wurtzite AlN (P6_3mc), pair made of an oxygen-for-nitrogen substitution and a titanium-for-aluminum substitution, charge +1, spin 1/2, about Cs symmetry, nucleus: Al with 3 N at 1.85 to 1.88 Å and 1 O at 1.93 Å, 3.08 Å from the atom with the most spin by PBEsol on HSE06 geometries => e²qQ/h of ²⁷Al 14.5 MHz, atomic spin population (Voronoi partitioning) 0.006 electrons